formula; symmetry; case; theory; remark; result
ordered Zn0.5Cd0.5O; P-6m2, No. 187; -; r2SCAN meta-GGA; -; cell volume per atom 13.5 Å^3/atom
SrCdO2; P3121, No. 152; -; DFT (PBEsol); -; conduction-band effective mass 0.36 m_e
HgAl4Sb4S; R3m, No. 160; -; mBEEF; -; cell volume per atom 28.8 Å^3/atom
Ga2Al4P3N3; P3m1, No. 156; -; DFT (PBEsol); without LO-TO splitting; highest Γ-point phonon frequency 703 cm-1
CrPdFe2Ni2; Imm2, No. 44; -; DFT (PBEsol); "not the ground state; doubtful: two programs disagree under PBEsol"; "D(E) averaged from about 0.4 eV below to about 0.4 eV above EF 1.097 states/eV per atom; spin polarization around the Fermi energy -45.01 %; maximum atom-resolved spin moment 2.730 Bohr magnetons; energy of mixing ΔE_mix (reference states: CrPdNi4 and CrPdFe4, both in space group F-43m) 1.491 meV per atom"
NaAlP2S6; C2, No. 5; -; rVV10; -; "polycrystalline shear modulus in the Voigt-Reuss-Hill approximation 17.16 GPa; VRH-averaged elastic modulus E 43.36 GPa; highest Γ-point phonon frequency of the simulation cell 530.5 cm-1; Poisson's ratio (Voigt–Reuss–Hill average) 0.263"
CaSiTeO6; P-6c2, No. 188; -; HSE06 hybrid DFT; -; computed energy band gap 5.36 eV
Cs4AuCuAs2; C2/m, No. 12; uniaxial [100] strain of -0.75%; PET-MAD-S 1.6 (machine-learned potential); -; "energy relative to the unstrained structure 0.148 meV per atom; uniaxial stress (+ tensile, − compressive) -0.176 GPa"
zinc-blende BeSe; F-43m, No. 216; under biaxial strain of -1.6% in the (110) plane; PET-OMat-S (machine-learned potential); -; cell volume per atom 16.9 Å^3/atom
In2Al3P2As3; R3m; -; GFN1-xTB (tight binding); without LO-TO splitting; highest Γ-point phonon frequency 424 cm-1
TiS; P-6m2, No. 187; -; PBEsol+DMFT; -; computed energy band gap 0.00 eV
NiCu2In; P4/mmm, No. 123; in the NiCu2Al lattice; r²SCAN+rVV10; -; total magnetic moment per atom 0.00 μB per atom
CuGaSnTe4; I-4, No. 82; -; MACE-MPA-0 (machine-learned potential); -; lowest optical-branch frequency at the BZ center (negative for an imaginary mode) 52.95 cm-1
Hf2C; R-3m; -; PET-OMAD-S (machine-learned potential); -; cell volume per atom 16.2 Å^3/atom
Na2SiN2; C2/m, No. 12; -; DFT (PBEsol); doubtful: it relaxed to a cell whose proportions differ from the given one's by over 8%; computed minimum direct energy gap 0.232 eV
Na6O2S; P-31m, No. 162; -; mTASK; -; conduction-band effective mass 0.48 m_e
ScMnRh2; P4/mmm, No. 123; -; HSE06 hybrid DFT; -; computed energy band gap 0.00 eV
HfSnGe2O8; Cmmm; -; HSE06 hybrid DFT; -; computed minimum direct energy gap 3.701 eV
In6P3As2Sb; P3m1, No. 156; -; LAK; doubtful: it includes the strain energy of another functional's geometry; E_form -0.39 eV atom⁻¹
ordered Ge1.5Sn1.5C; Cm, No. 8; -; BLYP; -; cell volume per atom 23.0 Å^3/atom
VRhPtZn; I-4m2; -; AM05; -; computed energy band gap 0.00 eV
Na3HgF6; R3, No. 146; pressure: 12 GPa; r2SCAN meta-GGA; -; cell volume per atom 11.7 Å^3/atom
CoMnB; Fmmm; -; r2SCAN meta-GGA; -; total magnetic moment per atom 1.06 μB per atom
NbPtTl; F-43m, No. 216; -; DFT (PBEsol); doubtful; "average high-frequency dielectric constant 27.91; n_avg (long-wavelength limit, mean over directions) 5.283"